Pt4AgZn3 [I4/mmm]
functional: PBEsol
formation energy per atom: -0.41 eV atom⁻¹

ZnCN2 [P6_3/mmc]
functional: RPA@r2SCAN
formation energy per atom: -0.02 eV atom⁻¹

YVS4 [I4_1/a]
functional: PBEsol
formation energy per atom: -1.17 eV atom⁻¹

ScBiO2 [R-3m]
functional: MACE-MPA-0 (machine-learned potential)
formation energy per atom: -2.54 eV atom⁻¹